First-principles data

With DFT-r2SCAN, we obtain for ZrN (zirconium nitride) in Fm-3m, #225 (relaxed [100] tensile loading at a fixed hydrostatic pressure of 8 GPa, with the pressurized crystal as the stress and strain reference) (remark: past the first instability in r2SCAN) a shortest Zr–N bond length at peak stress among bonds present in the unstrained crystal of 2.23 Å and a length of the longest original Zr–N bond at the stress maximum of 2.58 Å.